Simulation summary

Crystal	Symmetry	System	Theory	Remark	E_form [eV]
In2SbAs	P-4m2	neutral copper interstitial, 32-atom cell, μi = μi(pure element)	r²SCAN+D3(BJ)	doubtful: it includes the strain energy of another functional's geometry	1.39
A15 Ta3Sn	-	neutral tantalum on the tin site, supercell of 32 atoms, under tin-rich conditions	LDA	-	-0.13
TaTiSe4	P-6m2	neutral Ti-on-Ta antisite, 24-atom cell, from the pure elements	optB88-vdW	doubtful: it includes the strain energy of another functional's geometry	-0.60
wurtzite CdS	P63mc	neutral Li interstitial, 36-atom cell, Cd-rich	PBE+D3(BJ)	doubtful: it includes the strain energy of another functional's geometry	-0.12